Simulation summary

crystal; system; method; remark; result
V_O + N near the interface of a-Al2O3 on a-InGaZnO4; in the amorphous InGaZnO4, 0.2 Å away from interface 1; HSE06 hybrid DFT; "one site in one model; one charge is only metastable; the glass itself may hold the carrier; the defect moves or rebonds away from this site; includes a wider rearrangement of the stack; its depth differs with its charge; this method missed its lab check"; defect level (+4/+3) above EV of a-InGaZnO4 3.24 eV
N on O's site with added F near the interface of amorphous SiO2 on amorphous InGaZnO4; 6.5 Å into the amorphous InGaZnO4 from interface 1; HSE06 hybrid DFT; "one site in one model; one charge is only metastable; the glass itself may hold the carrier; includes a wider rearrangement of the stack; an unsure charge correction; this method missed its lab check"; defect level (+3/+2) above EV of a-InGaZnO4 2.66 eV